First-principles data

wurtzite GaN with Ca on 8.33% of the cation sites and Zr on 8.33% of the cation sites, (0001) film at -2% biaxial strain, one quasi-random Ga40Ca4Zr4N48 cell, single domain
functional: DFT-PBEsol
remark: not checked against measurements
elastic stiffness constant C11: 302 GPa
elastic stiffness constant C12: 147 GPa
elastic stiffness constant C13: 113 GPa
elastic stiffness constant C33: 317 GPa
elastic stiffness constant C44: 67 GPa

surface reaction CH3C(O)NCH2_ads → CH3C(O)NCH_ads + H_ads on single-crystal Ru(10-15)
functional: rev-vdW-DF2
remark: this method missed its lab check
activation energy from the adsorbed reactant: 0.52 eV
ETS relative to the gas-phase reactant: -2.71 eV

surface reaction CH3F_ads → CH3_ads + F_ads on single-crystal Mo(111)
functional: rev-vdW-DF2
carbon-fluorine distance in the activated complex (bond being broken): 1.73 Å
imaginary frequency of the transition state (magnitude, rigid slab): 518 1/cm
Bader charge on the adsorbate in the transition state (net): -0.39 e
E_ZPE(TS) − E_ZPE(IS): -0.11 eV

monoclinic HfO2 in P21/c, Zr on Hf's site next to a vacancy of O, on the O site with 3 Hf neighbours at a mean 2.08 Å, net spin 1 μB at charge +1 and 0 μB at charge 0, in a metastable form at charge 0
functional: HISS
remark: such barriers missed their lab check, and real ones can be far lower
classical activation energy for electron capture at charge +1, from the CC diagram: 0.18 eV
Marcus barrier for conduction-band electron capture by the +1 charge state: 0.14 eV

[Ag(H2O)5]⁺(aq) + C6H5N3(aq) ⇌ [Ag(C6H5N3)(H2O)3]⁺(aq) + 2 H2O, ligand, in any protonation state: benzotriazole
functional: PBE0-D3(BJ)/SMD//B3LYP-D4 with no outer waters
remark: the same calculation in ωB97M-V/SMD missed its lab check; the method's mean absolute error on like measurements is 8.8 log units; a structure keeps a stray imaginary mode
lg K for complex formation at 25 °C: 0.6

bare α-Al2O3(0001), ligand transfer O* + Hhfac → O-H* + hfac*, which hands hfac to a top Al atom (originally bonded to 3 O), 1.37 nm² cell
functional: r2SCAN+rVV10
remark: not checked against measurements; a barrierless path may exist; a higher saddle may lie on the way; a lower path may exist; the saddle covers only a later part of the step; the saddle may be that of another motion
transition-state energy relative to the initial state of the path: 0.68 eV
transition state energy with respect to the separated reactants: -2.25 eV
overall activation energy, taken as the largest climb from any state to a later one: 0.68 eV

CH3-functionalized α-cristobalite SiO2(101) with 4.9 Si–CH3 sites/nm², surface Si atom (bonded to 3 O, and to O of the adsorbate; 2.3 Å below the adsorbate-free surface's top heavy atom) beside reacted O2 (turned into CH3O2 (with CH3 from the slab, on Si)), coverage 0.61 per nm²
functional: r2SCAN ΔSCF on r2SCAN+rVV10 geometries
remark: its lab check passed, but had no case like this; other products may be lower
Si 2p3/2 core ionization energy (relative to the vacuum level of the surface with no adsorbate, calibrated using one experimental peak): 107.61 eV
XPS chemical shift of Si 2p3/2 from the substrate component: 0.15 eV
initial-state component of the Si 2p3/2 binding energy shift with respect to the substrate line: 0.11 eV
Si 2p3/2 final-state shift vs. the substrate line: 0.04 eV

conversion of adsorbed RhH(CO)4 and adsorbed oxygen into adsorbed RhH(CO)3 and adsorbed CO2 on Rh(111)
functional: harmonic transition-state theory on RPBE//rev-vdW-DF2
remark: the barrier may be far too high, as the path may not begin at the reactant's lowest pose; only an estimate, as no saddle converged
log10 kb (s⁻¹ per site, unit coverages) at 300 °C: -5.7

SiClN(CH3)2/RuSi(110) (CsCl-type, Ru/Si-terminated)
functional: r2SCAN+rVV10//rev-vdW-DF2
remark: the same calculation in rev-vdW-DF2 missed its lab check
formation energy w.r.t. CH4(g), NH3(g), SiH4(g), HCl(g) and H2(g): -0.79 eV

gaseous W(CO)3(N2), name: tricarbonyl(dinitrogen)tungsten
functional: ωB97M-V//ωB97X-D3(BJ)
contribution of tungsten 5d atomic orbitals to the molecular orbital that loses an electron on vertical ionization: 66 %
contribution of oxygen 2p atomic orbitals to the molecular orbital that loses an electron on vertical ionization: 17 %
contribution of carbon 2p atomic orbitals to the molecular orbital that loses an electron on vertical ionization: 10 %
contribution of nitrogen 2p atomic orbitals to the molecular orbital that loses an electron on vertical ionization: 6 %
rms radius of the orbital vacated by ionization without geometry relaxation: 1.9 Å

gas-phase dissociative ionization e⁻ + SnMe2(CF3) → SnMe(CF3)⁺ + CH3 + 2 e⁻
functional: ωB97M-V//ωB97X-D3(BJ)
remark: not checked against measurements
minimum energy thermochemically required for the reaction at 0 K: 10.17 eV

structural model 2 of SiO2 on (001)-oriented Si, O atom (bonded to 2 Si at 1.59 to 1.60 Å with an angle of 168°; 1.5 Å from the defect's centre; 0.3 Å into the amorphous SiO2 from the interface) at a regular Si-Si bond with added H and Cl (charge 0; 1.0 Å into the Si from the interface) in a stack
functional: DFT-HSE06
remark: one small model of the interface
ground-state intrinsic atomic orbital (IAO) charge on the oxygen atom: -0.91 e

amorphous InGaZnO4 of low density (5.24 g/cm³), Zn atom (neighbours O at 1.97, 1.98, 2.04 and 2.11 Å; H at 1.69 Å; nearest metal Zn at 2.93 Å; 1.69 Å from the defect) at interstitial H (charge 0; as H on metal; nearest metals Zn at 1.7 Å, In at 2.2 Å, Zn at 2.5 Å, Ga at 2.8 Å and In at 3.1 Å)
functional: LAK on r2SCAN geometries
remark: a learned potential made the glass; the structure isn't a minimum in HSE06; the isotropic part lacks core polarization; this form is never the stable one in HSE06
isotropic HFCC of ⁶⁷Zn: -59.2 MHz
⁶⁷Zn hyperfine tensor eigenvalue closest to zero: -37.3 MHz
intermediate-magnitude principal value of the ⁶⁷Zn hyperfine tensor: -60.7 MHz
⁶⁷Zn hyperfine principal value (largest in magnitude): -79.8 MHz

4H-SiC in P63mc, Be on C's site, in its lowest form at each charge
functional: DFT-HSE06
remark: the same atoms are lower as another defect; the spin is unsure; not checked against measurements
ΔEf (q = 0) at a hydrostatic volume change ΔV/V0 = -1.5%: 200 meV
ΔEf (q = 0) at a hydrostatic volume change ΔV/V0 = +1.5%: -199 meV
ΔE_form (-2% biaxial strain, (001) plane, q = 0): 256 meV
ΔE_form (+2% biaxial strain, (001) plane, q = 0): -320 meV
formation energy at -1% strain under [100] uniaxial stress relative to the unstrained crystal, charge state 0, energetically most favourable orientation: 50 meV
formation energy at +1% strain under [100] uniaxial stress relative to the unstrained crystal, charge state 0, energetically most favourable orientation: -64 meV

non-crystalline La2Si2O7, reaction Si-O + H2O → Si-OH + H-O of one molecule with one Si-O bond, at one 1.61 Å bond picked for a low transition state, with the attacked Si bonded to 4 O, and the leaving O to 1 Si and 2 La at angles of 115° and 144° to the bond
functional: PBE0-D3(BJ) on r2SCAN+rVV10 geometries
remark: not checked against measurements; a learned potential made the glass; other bonds change too; the search is unsure in glasses with a metal
encounter complex energy relative to the infinitely separated molecule and glass: -0.21 eV

Al-terminated Al3Ti(110) with one Al atom in the surface plane replaced by Hf
functional: RPBE on rescaled rev-vdW-DF2 geometries
remark: the same calculation in rev-vdW-DF2 missed its lab check on pure metals
reaction energy ΔE for host + Hf(s) → Hf-substituted host + Al(s): 1.19 eV
ΔE_seg (this site minus the equivalent site at 5.4 Å depth): 0.08 eV

pristine monoclinic ZrO2(-111), O atom (bonded to C, and to Zr of the surface; accepting an H bond from O) of intact adsorbed acetylacetone (enol), coverage 0.75 per nm²
functional: PBEsol ΔSCF on r2SCAN+rVV10 geometries
remark: not checked against measurements; at best metastable, as a reacted form is lower
ΔEB(O 1s) vs. C-bound O in Hacac(g): -1.24 eV

NiSi in Pnma, free-standing 0.8 nm diameter [010] nanowire, 14 atoms per repeat, as Ni7Si7, 300 K, current along the wire, by projection on atomic spheres
functional: DFT-r2SCAN
remark: partly reconstructed from the ideal cut; magnetic here, unlike the bulk, perhaps spuriously; functionals differ widely on its moments; its moments gain little, and may vanish with more k-points
fraction of the ballistic conductance carried by undercoordinated atoms: 88.0 %

the aqueous cleavage of the Si-F bond of Si(SiH3)3-F (a cluster model of silicon after a halogen's etch) by water (helped by NH3), 3 further explicit waters, etchant at 1 mol/L, associative path
functional: r2SCAN-D4/SMD//B3LYP-D4
remark: this method missed its lab check
ΔG of the reactant complex vs. separated reactants (25 °C): 20.0 kJ/mol
ΔG at 25 °C from the separated reactants to the first transition state (Si–O bond formation with hydrogen transfer): 20.5 kJ/mol
G_rel of the intermediate (adduct, 25 °C, separated reactants as reference): 20.4 kJ/mol
free energy of the second transition state (Si–F bond breaking) relative to the isolated reactants at 25 °C: 29.3 kJ/mol
ΔG of the product complex vs. separated reactants (25 °C): -10.4 kJ/mol

GaN(10-10) surface without adsorbates, reaction B(C2H5)3(g) → B(C2H5)2* + C2H5* (dissociative adsorption; B(C2H5)2 goes to the N atom and C2H5 to the Ga atom) at two bonded surface atoms (bare Ga and bare N), 1.32 nm² cell
functional: r2SCAN+rVV10
change in zero-point energy on adsorption, before reaction: -0.03 eV
zero-point correction to ΔE_rxn, from the separated reactants to the product: 0.01 eV

wurtzite-structure AlN containing 16.7 at.% magnesium and 16.7 at.% titanium relative to total cations, (0001) film at +3% biaxial strain, one quasi-random Al32Mg8Ti8N48 cell
functional: r2SCAN+rVV10
mean qB(Al): 2.49 e
mean qB(Mg): 1.70 e
mean qB(Ti): 2.05 e
mean qB(N): -2.29 e

silicon-rich amorphous SiN:H containing 13 at.% hydrogen (modeled as Si52N56H16), reaction Si-N + NH3 → Si-NH2 + H-N of one molecule with one Si-N bond, mean over 3 typical bonds
functional: r2SCAN+rVV10
remark: barely checked against measurements; the glass is a bond-switching model; probably about 0.2 eV too low, to judge by coupled cluster on molecules; many such bonds gave no path; at some sites the attacked bond doesn't fully break; at some sites a higher saddle may lie on the way; at some sites it includes the molecule's move from another atom, where it may react more easily
E_act with respect to the molecule's most favorable state next to the bond: 2.70 eV

the gas-phase protolysis Cu(Me-amd) + N2H4 → Cu(NH2NH) + HMe-amd, HMe-amd: N,N'-dimethylacetamidine, Me-amd: N,N'-dimethylacetamidinate
functional: ωB97M-V//ωB97X-D3(BJ)
ratio of the Eckart tunneling-corrected to the uncorrected rate constant for the highest TS at 100 °C: 1
ratio of the Eckart tunneling-corrected to the uncorrected rate constant for the highest TS at 200 °C: 1
ratio of the Eckart tunneling-corrected to the uncorrected rate constant for the highest TS at 300 °C: 1
ratio of the Eckart tunneling-corrected to the uncorrected rate constant for the highest TS at 400 °C: 1

amorphous 1:1:2 indium-gallium-zinc oxide, Zn atom (bonded to 4 O; 2.85 Å from the defect) at an O vacancy holding one H (charge +1; as H on metal; the missing O was bonded to 1 In and 2 Zn; nearest metals Zn at 1.8 Å, Zn at 1.9 Å, In at 2.8 Å, Zn at 2.8 Å and Zn at 3.3 Å)
functional: DFT-r2SCAN
remark: not checked against measurements; a learned potential made the glass; without the cell's charged background, about 0.2 eV higher per unit of positive charge; with the core hole its sign may differ
initial-state Zn 1s binding energy relative to the average for zinc in the defect-free film: 0.19 eV
initial-state Zn 1s core-level binding energy shift relative to the same atom in the defect-free structure: 0.33 eV

gas-phase dissociative ionization e⁻ + Ir(acac)2 → Ir(acac) + acac⁺ (rearranged) + 2 e⁻, acac: acetylacetonato
functional: ωB97M-V//ωB97X-D3(BJ)
remark: not checked against measurements
minimum energy thermochemically required for the reaction at 0 K: 13.33 eV

the aqueous conversion of [Hf(C3H6NO2)(OH)3(H2O)] (distorted octahedral, singlet, ligand bound by 1 amine N and 1 carboxyl O) to [Hf(C3H7NO2)(OH)4(H2O)] (octahedral, singlet, ligand bound by 1 carboxyl O, protonated at amine N), balanced by liquid water; ligand, in any protonation state: L-alaninate
functional: r2SCAN-D4/SMD//B3LYP-D4 with no outer waters
remark: not checked against measurements
standard Gibbs free energy change at 25 °C: 9.1 kJ/mol

amorphous In2O3 (a-In2O3), In atom (bonded to 5 O and 1 H; to 6 O without the defect; 2.31 Å from the defect) at an O vacancy holding one H (charge +1; as H on metal; the missing O was bonded to 3 In; nearest metals In at 2.2 Å, In at 2.2 Å, In at 2.3 Å, In at 3.8 Å and In at 3.8 Å)
functional: LAK on r2SCAN geometries
remark: such values missed their lab check, which had only other elements; a learned potential made the glass
¹¹⁵In quadrupolar coupling constant C_Q: 292 MHz

amorphous 2:1:1 indium-gallium-zinc oxide, Zn atom (bonded to 4 O; 2.98 Å from the defect) at an O vacancy holding one H (charge +1; as H on metal; the missing O was bonded to 2 In and 1 Ga; nearest metals In at 2.1 Å, In at 2.4 Å, Zn at 2.6 Å, Ga at 2.7 Å and Zn at 3.1 Å)
functional: DFT-r2SCAN
remark: such values missed their lab check; a learned potential made the glass
C_Q(⁶⁷Zn): 25.8 MHz
asymmetry parameter η of the electric field gradient tensor: 0.69

copper in Fm-3m, No. 225, I_i diffusion, at rest I takes a site of Cu and pushes that atom out, under 1 bar of I2, as if the solution stayed dilute and no compound formed
functional: RPBE + harmonic transition-state theory on rescaled r2SCAN geometries and vibrations
remark: not checked against measurements; the small cell strains the interstitial, raising its energy; the small cell strains the saddle, raising its energy
log₁₀[Φ/(atoms m⁻¹ s⁻¹)] at 100 °C: -70.3
log₁₀[Φ/(atoms m⁻¹ s⁻¹)] at 400 °C: -30.9
log₁₀[Φ/(atoms m⁻¹ s⁻¹)] at 800 °C: -12.6

tmeda adsorbed on Al/Co-terminated CoAl(110), tmeda: tetramethylethylenediamine
functional: rev-vdW-DF2
remark: this method missed its lab check
E_ads (negative if bound): -1.36 eV
reaction energy to form it from the gases CH4, NH3 and H2: 4.39 eV

H atom transfer from adsorbed CHNH2 to the Si-terminated TaSi2(10-12) surface, leaving CNH2*
functional: harmonic transition-state theory on optB88-vdW//rev-vdW-DF2
remark: the same calculation in rev-vdW-DF2 missed its lab check on barriers; the surface itself rearranges
lg(k_fwd/s⁻¹) at 200 °C: 4.3
lg(k_fwd/s⁻¹) at 300 °C: 5.9
lg(k_fwd/s⁻¹) at 400 °C: 7.0
log10 kb (s⁻¹ per site, unit coverages) at 300 °C: 5.1

an isolated pair of neutral Co and Cd atoms, lowest electronic state found, relative to the separate atoms
functional: scalar-relativistic PBE0
remark: not checked against measurements
interatomic potential at 1.3 Å: 40.45 eV
interatomic potential at 1.4 Å: 26.80 eV
interatomic potential at 1.5 Å: 17.53 eV
interatomic potential at 1.6 Å: 11.35 eV
interatomic potential at 1.8 Å: 4.513 eV
interatomic potential at 2 Å: 1.534 eV